Calculations on InGeTe3 [P-31m] with the RPA on formation and cohesion (on r2SCAN's orbitals) yield an E_coh (RPA) of 2.85 eV per atom and a formation energy from exact exchange plus RPA correlation (EXX+RPA) of -0.256 eV per atom.
Calculations on Ba₂Te₃ [#2] with the RPA on formation and cohesion (on r2SCAN's orbitals) yield an E_coh (RPA) of 3.66 eV per atom and a formation energy from exact exchange plus RPA correlation (EXX+RPA) of -1.61 eV per atom.
With the RPA on formation and cohesion (on r2SCAN's orbitals), we obtain for alpha-B₆O an E_coh (RPA) of 5.90 eV per atom and a formation energy from exact exchange plus RPA correlation (EXX+RPA) of -0.75 eV per atom.
Calculations on Mg₇Ga [#187] with the RPA on formation and cohesion (on r2SCAN's orbitals) yield an E_coh (RPA) of 1.56 eV per atom and a formation energy from exact exchange plus RPA correlation (EXX+RPA) of -0.02 eV per atom.
With the RPA on formation and cohesion (on r2SCAN's orbitals), we obtain for chalcopyrite CuGaS₂ an E_coh (RPA) of 3.61 eV per atom and a formation energy from exact exchange plus RPA correlation (EXX+RPA) of -0.743 eV per atom.
With the RPA on formation and cohesion (on r2SCAN's orbitals), we obtain for MgNb₂B₆ [#191] an E_coh (RPA) of 6.01 eV per atom and a formation energy from exact exchange plus RPA correlation (EXX+RPA) of -0.579 eV per atom.
Calculations on CuP₂ [#14] with the RPA on formation and cohesion (on r2SCAN's orbitals) yield an E_coh (RPA) of 3.47 eV per atom and a formation energy from exact exchange plus RPA correlation (EXX+RPA) of -0.156 eV per atom. Experimentally, CuP2 (P21/c) has a formation enthalpy of -29 kcal/mol (298 K).
Calculations on Ca₂(CN₂)I₂ [#12] with the RPA on formation and cohesion (on r2SCAN's orbitals) yield an E_coh (RPA) of 4.47 eV per atom and a formation energy from exact exchange plus RPA correlation (EXX+RPA) of -1.31 eV per atom.
Calculations on TaBeGa [C2/m] with the RPA on formation and cohesion (on r2SCAN's orbitals) yield an E_coh (RPA) of 5.01 eV per atom and a formation energy from exact exchange plus RPA correlation (EXX+RPA) of -0.34 eV per atom.
Calculations on TaNb₂B₆ [#191] with the RPA on formation and cohesion (on r2SCAN's orbitals) yield an E_coh (RPA) of 6.89 eV per atom and a formation energy from exact exchange plus RPA correlation (EXX+RPA) of -0.717 eV per atom.
Calculations on Ta₂MoOs [#225] with the RPA on formation and cohesion (on r2SCAN's orbitals) yield an E_coh (RPA) of 8.20 eV per atom and a formation energy from exact exchange plus RPA correlation (EXX+RPA) of -0.407 eV per atom.
Calculations on Ba₂CaB₆O₁₂ [#148] with the RPA on formation and cohesion (on r2SCAN's orbitals) yield an E_coh (RPA) of 6.20 eV per atom and a formation energy from exact exchange plus RPA correlation (EXX+RPA) of -2.96 eV per atom.